SiC (P63mc), P on Si's site at the Si core of the basal 90° Shockley partial, 4H polytype, Burgers vector 1/3⟨1-100⟩, line along ⟨11-20⟩, glide plane (0001), core structure: glide set, with the double-period reconstruction, one defect per 12.3 Å of line | r²SCAN (remark: not checked against measurements) | transition level above the bulk valence band (+1/0, at the core): 2.32 eV
GaAs (F-43m), C_Ga at the As core of the 30° Shockley partial dislocation, Burgers vector 1/6⟨112⟩, line along ⟨110⟩, glide plane (111), core structure: glide set, with its core atoms paired along the line, one defect per 16.0 Å of line | r²SCAN (remark: not checked against measurements) | transition level above the bulk valence band (+1/0, at the core): 0.31 eV | transition level above the bulk valence band (0/-1, at the core): 0.55 eV | transition level above the bulk valence band (+1/0, in the bulk): 0.85 eV